crystal & space group & theory & remark & energy of mixing from NaO3Br and NaO3I in the P213 structure [meV/atom] \\
\hline
rhombohedral Na4O12I3Br & R3 & DFT (PBE) & doubtful: it includes the strain energy of another functional's geometry & 3.196 \\